Calculated properties

[DFT-PBEsol] Ga2Al4PAs5 (P3m1), +2.4% shear strain between [0001] and [1-100]: energy relative to the unstrained cell = 1.320 meV/atom, shear stress = 0.786 GPa
[EAM (force field)] FeCo7 (Cmm2), +1% uniaxial strain along [010]: energy relative to the unstrained cell = 0.982 meV/atom, uniaxial stress, positive in tension = 2.817 GPa
[DFT-r2SCAN] HfSiO4 (hafnium(IV) silicate) (P-421m, No. 113), under 2.5 GPa pressure: lattice constant a = 4.469 Å, lattice constant c = 5.946 Å, density = 7.569 g/cm³, mean distance to the nearest neighbour = 1.826 Å; vs lab value: HfSiO4 (tetragonal, I41/amd) at ambient pressure: density 7 g/cm³ (298 K)
[DFT-r2SCAN] CdHgSeTe (R3m, No. 160): volume = 32.2 Å³/atom